DFT results

compound; system; method; remark; result
amorphous indium gallium zinc oxide with an atomic ratio of In:Ga:Zn = 2:1:1; O atom (bonded to 3 In and 1 Ga at 1.95 to 2.26 Å), pristine structure from quench run 8; r2SCAN with semicore states; "such values missed their lab check; a learned potential made the glass; the sign means little, as η is near 1"; oxygen-17 quadrupolar coupling C_Q 1.91 MHz
amorphous indium gallium zinc oxide with an atomic ratio of In:Ga:Zn = 1:3:6; Zn atom (bonded to 4 O at 1.94 to 2.04 Å), pristine structure from quench run 5; r2SCAN with semicore states; "such values missed their lab check; a learned potential made the glass; the sign means little, as η is near 1"; ⁶⁷Zn quadrupole coupling C_Q (eQV_zz/h) 19.1 MHz
a-Ga-Zn-O (cation ratio Ga:Zn = 1:1); "O atom (neighbours Ga at 1.81 Å (which has 4 O), Zn at 1.89 Å (4 O), Zn at 1.95 Å (4 O); 2.65 Å from the defect) at interstitial H (charge -1; as H on metal; nearest metals Zn at 1.6 Å, Zn at 1.7 Å, Ga at 2.8 Å, Ga at 3.3 Å and Zn at 3.4 Å)"; r2SCAN meta-GGA; "not checked against measurements; a learned potential made the glass; usually not the lowest form at this charge; includes a lasting rearrangement of the glass; without the cell's charged background, about 0.2 eV higher per unit of positive charge; with the core hole its sign may differ"; "initial-state ΔBE(O 1s) vs. the O mean in the defect-free film -0.41 eV; initial-state chemical shift of the O 1s XPS binding energy from the same atom's defect-free value -1.01 eV"
wurtzite GaN; calcium substitutional on gallium neighboring an arsenic substitutional on nitrogen, charge +2, spin 1/2, about C1 symmetry, nucleus: As with 1 N at 1.88 Å and 2 Ga at 2.36 to 2.38 Å, part of the defect and with the most spin; PBEsol on HSE06 geometries; -; "quadrupole coupling constant e²qQ/h of ⁷⁵As -198 MHz; spin density integrated over the atom's Voronoi cell 0.356 electrons"
BCl3 on clean β-Si3N4(10-10); coverage 0.76 per nm², reacted: split into BCl2 (on N) and Cl (on Si), 1 B-Cl bond opened; RPBE-D3//r2SCAN+rVV10; "not checked against measurements; other products may be lower"; energy of reactive adsorption from the gas phase, negative for exothermic adsorption -4.13 eV
amorphous In-Ga-Zn oxide (In:Ga:Zn = 3:2:1); "In atom (bonded to 5 O and 1 H; to 6 O without the defect; 2.02 Å from the defect) at an O vacancy holding one H (charge +1; as H on metal; the missing O was bonded to 1 In, 1 Ga and 1 Zn; nearest metals Ga at 1.7 Å, In at 2.0 Å, Zn at 3.2 Å, Ga at 3.2 Å and In at 3.7 Å)"; r2SCAN meta-GGA; "such values missed their lab check, which had only other elements; a learned potential made the glass; includes a lasting rearrangement of the glass"; "¹¹⁵In NQCC (C_Q) 223 MHz; electric field gradient asymmetry parameter 0.26"
clean RuO2(110); reaction H2 → H* + H* (dissociative adsorption), surface cell area 1.18 nm²; r2SCAN+rVV10; r2SCAN+rVV10's magnetism here may be an artefact; "net charge of the reacting Ru atom from Bader analysis of the transition state 1.68 e; net charge of the reacting O atom from Bader analysis of the transition state -0.91 e"
wurtzite AlN; sulfur substitutional on nitrogen neighboring a sulfur substitutional on nitrogen, charge 0, atom: S with 4 Al at 2.14 to 2.25 Å, part of the defect; r2SCAN meta-GGA; -; S Bader charge q (ground state) -1.75 e